baddeleyite-type hafnium(IV) oxide, Pd_Hf center, spin-1/2 center with charge -3 and roughly C1 symmetry by PBEsol on HSE06 geometries -> net spin magnetization summed over all Hf sites 0.05 electrons, net spin magnetization summed over all O sites 0.28 electrons, net spin magnetization summed over all Pd sites 0.67 electrons
hafnon (hafnium(IV) silicate), (N_O–Y_Hf) defect complex, charge state 0, S = 1, approximately Cs symmetry by DD-PBE0 on HSE06 geometries -> net spin magnetization summed over all Hf sites -0.02 electrons, net spin magnetization summed over all N sites 1.70 electrons, net spin magnetization summed over all O sites 0.30 electrons, net spin magnetization summed over all Si sites 0.00 electrons, net spin magnetization summed over all Y sites 0.01 electrons
HfZrO4 (Pc), N on O's site next to Ta on Hf's site, polar orthorhombic phase, Hf and Zr in alternate (001) planes, charge +1, spin 1/2, on the O site with 2 Hf and 1 Zr at a mean 2.11 Å, about C1 symmetry by HSE06 (remark: this charge is never the stable one) -> net spin magnetization summed over all Hf sites 0.00 electrons, net spin magnetization summed over all N sites 0.83 electrons, net spin magnetization summed over all O sites 0.20 electrons, net spin magnetization summed over all Ta sites -0.01 electrons, net spin magnetization summed over all Zr sites -0.01 electrons
α-quartz silicon(IV) oxide, (Hf_Si–N_O) defect complex, spin-1/2 center with charge +2 and roughly C1 symmetry by PBEsol on HSE06 geometries -> net spin magnetization summed over all Hf sites 0.01 electrons, net spin magnetization summed over all N sites 0.55 electrons, net spin magnetization summed over all O sites 0.42 electrons, net spin magnetization summed over all Si sites 0.02 electrons
cubic yttrium sesquioxide (Ia-3), (Hf_Y–Va_Y) defect complex, q = -1, S = 1/2, 6-fold and 6-fold coordinated Y sites with mean O–Y distances of 2.28 and 2.28 Å, approximate C1 symmetry by HSE06 (remark: this charge is never the stable one) -> net spin magnetization summed over all Hf sites 0.00 electrons, net spin magnetization summed over all O sites 1.02 electrons, net spin magnetization summed over all Y sites -0.02 electrons